[TPSS] ScGe2TaO6 (Fm-3m), under 3 GPa pressure: volume = 12.7 Å³ per atom
[rSCAN] SnSi7C8 (R3m) (remark: doubtful: it includes the strain energy of another functional's geometry): energy of formation = -0.13 eV per atom